Simulation summary

Sc₆AsP₄Bi (C2/m, No. 12) by DFT-PBEsol -> average volume per atom 20 Å3/atom
EuMg₂La (Fm3̄m, No. 225) by SOGGA -> average volume per atom 30 Å3/atom